beta-quartz SiO₂, (101̄0) plane strained biaxially by +1.6%; Tersoff (force field); E(ε) − E(0) 3.429 meV atom⁻¹; average in-plane normal stress (+ tensile, − compressive) 2.417 GPa
NbMoGe₂Si₂ (space group Pm), (001) plane strained biaxially by -1.5%; PET-OMat-S (machine-learned potential); E(ε) − E(0) 7.102 meV atom⁻¹; average in-plane normal stress (+ tensile, − compressive) -4.941 GPa
Bi₂Te₃ (space group R3̄m), (0001) plane strained biaxially by +2%; PET-OMat-S+D3(BJ) (machine-learned potential); E(ε) − E(0) 4.397 meV atom⁻¹; average in-plane normal stress (+ tensile, − compressive) 1.047 GPa
Hf2SiN4 (space group Fd-3m), +3% biaxial strain in the (111) plane; PBEsol; E(ε) − E(0) 28.95 meV atom⁻¹; average in-plane normal stress (+ tensile, − compressive) 13.35 GPa
AuO₂ (space group Cmcm), (001) plane strained biaxially by +1.5%; LDA (remark: doubtful: it relaxed to a cell whose proportions differ from the given one's by over 8%); E(ε) − E(0) 4.414 meV atom⁻¹; average in-plane normal stress (+ tensile, − compressive) 4.007 GPa
nordenskiöldine (CaB₂SnO₆), (101̄0) plane strained biaxially by -1.5%; PBE; E(ε) − E(0) 3.740 meV atom⁻¹; average in-plane normal stress (+ tensile, − compressive) -3.216 GPa
Sr₂ZrHfO₆ (space group I4/m), (110) plane strained biaxially by -1.5%; PBEsol; E(ε) − E(0) 7.838 meV atom⁻¹; average in-plane normal stress (+ tensile, − compressive) -6.117 GPa
WMoSSe₃ (space group P3m1), (0001) plane strained biaxially by -2%; CHGNet 0.3.0+D3(BJ) (machine-learned potential); E(ε) − E(0) 9.828 meV atom⁻¹; average in-plane normal stress (+ tensile, − compressive) -4.779 GPa